First-principles data

an isolated neutral Au–Pb atom pair (lowest-energy electronic solution found, vs. two non-interacting atoms) was studied in scalar-relativistic PBE0 (remark: not checked against measurements; lacks spin-orbit coupling, which matters here), where its energy relative to the separated atoms at R = 2 Å equals 2.214 eV, its energy relative to the separated atoms at R = 2.2 Å equals -1.034 eV and its energy relative to the separated atoms at R = 2.4 Å equals -2.213 eV.